Simulation summary

* tetragonal ordered In0.6Al0.4P(100) (space group #119), 6.1 Å film: r2SCAN (remark: doubtful: it includes the strain energy of another functional's geometry) E_surf 0.89 J m⁻²
* trigonal ordered GaP0.5Sb0.5(11-20) (space group #156), 6.2 Å film: PBE E_surf 0.41 J m⁻²
* PtAl (space group P4/mmm), (110) surface, 13.5 Å film: MACE-MPA-0 (machine-learned potential) E_surf 0.82 J m⁻²
* orthorhombic HfW(100) (space group #65), 11.7 Å film: PBE E_surf 2.23 J m⁻²
* orthorhombic Mg6SiGe2(001) (space group #71), 13.5 Å film: r2SCAN (remark: doubtful: it includes the strain energy of another functional's geometry) E_surf 0.89 J m⁻²
* CoCu (space group P-3m1), (10-10) surface, 4.4 Å film: PBE E_surf 1.81 J m⁻²
* orthorhombic ordered In0.5Al0.5N(010) (space group #31), 17.7 Å film: PBE E_surf 3.14 J m⁻²
* BaFe2S3 (space group Cmcm), (110) surface, 6.8 Å film: PBE (remark: doubtful) E_surf 0.32 J m⁻²
* gamma-lithium aluminate(001), 9.4 Å film: WC (remark: doubtful: it includes the strain energy of another functional's geometry) E_surf 1.64 J m⁻²
* orthorhombic Pb2SnSeTe2(100) (space group #44), 6.7 Å film: r2SCAN E_surf 0.48 J m⁻²
* ferroelectric LiTaO3 (space group R3c), (11-20) surface, 5.1 Å film: PBEsol E_surf 1.11 J m⁻²
* hexagonal nickel(II) telluride(11-20), 4.0 Å film: LDA E_surf 0.59 J m⁻²
* wurtzite indium antimonide(11-20), 9.2 Å film: PBEsol E_surf 0.39 J m⁻²
* hexagonal ordered Ta0.5Nb0.5N(11-20) (space group #187), 4.5 Å film: PBE E_surf 2.45 J m⁻²
* BeF2 (space group P6222), (10-11) surface, 13.3 Å film: r2SCAN E_surf 0.70 J m⁻²
* monoclinic InGa5P6(010) (space group #8), 17.5 Å film: PBEsol E_surf 0.85 J m⁻²
* tetragonal indium(100) (space group #139), 10.1 Å film: LDA (remark: doubtful: it includes the strain energy of another functional's geometry) E_surf 0.56 J m⁻²; vs expt.: In (I4/mmm): mean surface energy = 0.63 J/m² (generally measured just below melting point)
* tetragonal Ni2TlS2(101) (space group #139), 7.1 Å film: r2SCAN E_surf 0.41 J m⁻²
* LiNbO3-type zinc metagermanate(11-20), 7.5 Å film: PBEsol+D3 (remark: doubtful: it includes the strain energy of another functional's geometry) E_surf 1.71 J m⁻²
* B1 niobium carbide(001), 17.9 Å film: PBEsol (remark: doubtful: it includes the strain energy of another functional's geometry) E_surf 1.73 J m⁻²; vs expt.: NbC (Fm-3m): mean surface energy = 2.35 J/m²
* monoclinic Sc2AlN3(100) (space group #12), 4.6 Å film: LDA E_surf 3.50 J m⁻²
* AuPdSn2 (space group P-3m1), (11-20) surface, 8.5 Å film: PET-OMat-S (machine-learned potential) E_surf 0.64 J m⁻²
* orthorhombic MgCdZn2O4(010) (space group #38), 3.9 Å film: PET-OMAD-S (machine-learned potential) E_surf 2.65 J m⁻²
* orthorhombic ordered Ta0.5Nb0.5P(010) (space group #44), 8.3 Å film: PET-OMat-S+D3(BJ) (machine-learned potential) E_surf 3.44 J m⁻²